1. KNbO3(100)/cubic SrZrO3(100): r2SCAN+rVV10 with HSE06 band edges valence band step from SrZrO3 to KNbO3 -1.31 eV, conduction band step from SrZrO3 to KNbO3 -2.87 eV